Calculated properties

| crystal | symmetry | method | cell volume per atom [A^3/atom] |
|---|---|---|---|
| Ti₂Ag₃ | P4/nmm, No. 129 | SevenNet-0 (machine-learned potential) | 18 |
| CoTi₂S₄ | C2/m, No. 12 | r²SCAN+rVV10 | 15 |